Computed values

* ordered Ga₀.₅Al₁.₅O₃ in Cm, no. 8, substitutional P impurity at the O site (site 1 of 6), 1 out of 18: GGA-PBEsol net spin magnetisation per cell 1 Bohr magnetons, largest single-site spin moment (m_max) 0.273 Bohr magnetons
* In2SSe2, Pb substituting for In (next to 1 S and 3 Se) in a sheet, 12.5% Pb: GGA-PBEsol (remark: doubtful: the moment doesn't fit the electron count, so bands are partly filled on this k-mesh) net spin magnetisation per cell 0.556 Bohr magnetons, largest single-site spin moment (m_max) 0.067 Bohr magnetons
* GaAl3Sb2As2 in Amm2, neutral Sb interstitial, 32-atom cell: HSE (remark: doubtful) net spin magnetisation per cell 0.000 Bohr magnetons, largest single-site spin moment (m_max) 0.000 Bohr magnetons
* cesium peroxide (CsO) in Immm, no. 71, substitutional N impurity at the O site, 1 out of 16: RPBE+D3 net spin magnetisation per cell 1 Bohr magnetons, largest single-site spin moment (m_max) 0.437 Bohr magnetons